DFT results

Crystal, Case, Theory, Remark, "Reaction energy of filling the O vacancy (negative if favourable) (from ½Cl2, charge 0 when empty and +1 when filled, Fermi level at the conduction band minimum) [eV]", "Reaction energy of filling the O vacancy (negative if favourable) (from ½Cl2, charge +2 when empty and +1 when filled, Fermi level at the conduction band minimum) [eV]"
one Cl atom replacing one O atom in amorphous In-Ga-Zn oxide (In:Ga:Zn atomic ratio 2:1:1), "at an O site with original In–O bond lengths of 2.10, 2.17, 2.19 and 2.38 Å", r2SCAN, a learned potential made the glass; not checked against measurements; one site in one model, -2.33, -2.40